Calculated properties

With HSE12, we obtain for beta-acetonitrile (C2H3N) a me* of 1.22 m₀.
With r2SCAN, we obtain for monoclinic Ba2BiO6Ta (uniaxial strain ε = -3% along [010]) a me* of 0.50 m₀.
With TASK, we obtain for Mg2PbSe2SnTe2 (P3m1, trigonal) (under biaxial strain of -3% in the (0001) plane, other dimensions fixed) a me* of 0.44 m₀.
With TM, we obtain for LiPo2Y (R-3m, rhombohedral) a me* of 0.37 m₀.
Calculations on CaPdCl4 (I4/mcm) with r2SCAN yield a me* of 0.70 m₀.
With HSE06+D3, we obtain for C20H18 (C2, monoclinic) a me* of 3.13 m₀.
Calculations on H8Si (I-4m2, tetragonal) (at a pressure of 1 GPa) with MS1 (remark: doubtful) yield a me* of 0.78 m₀.
With optPBE-vdW, we obtain for CaSiF6 (R-3) a me* of 0.58 m₀.